Task: estimate the r²SCAN result for BaSrTi₂O₆ (Fm-3m) (remark: doubtful: the cell and its end members may not have kept one structure).
Answer: enthalpy of mixing ΔH_mix from the I4/mcm end members SrTiO₃ and BaTiO₃ 7.821 meV atom⁻¹